{"compound": "4H-SiC", "space_group": "P6₃mc", "system": "Mg_Si–Fᵢ center, charge-state-specific ground-state geometry", "method": "r2SCAN meta-GGA", "remark": "not checked against measurements", "relaxation volume ΔV_rel of the 0 charge state [Å3]": 15.5, "slope of the defect formation energy versus biaxial strain in the (001) plane (tensile positive) for charge state 0 [meV/%]": -325, "strain sensitivity of the defect formation energy under [100] uniaxial tensile stress, signed minimum over orientations (q = 0) [meV/%]": -152, "strain sensitivity of the defect formation energy under [100] uniaxial tensile stress, signed maximum over orientations (q = 0) [meV/%]": -119}